crystal & system & method & remark & EB(Ga 2p3/2) (adsorbate-free surface E_vac = 0, calibrated to one experimental line) [eV] \\
\hline
hydroxylated β-Ga2O3(010) (5.8 terminal OH/nm², 5.8 bridging OH/nm²) & surface Ga atom (bonded to 4 O, and to 2 O of the adsorbate; 1.9 Å below the adsorbate-free surface's top heavy atom) beside the adsorbed product of the step OH* + AcOH → OAc* + H2O, adsorbate coverage of 0.73 per nm² & PBEsol ΔSCF on r²SCAN+rVV10 geometries & its lab check passed, but had no case like this; its calibration, in a metal, may not carry over; the product may have lower forms & 1122.29 \\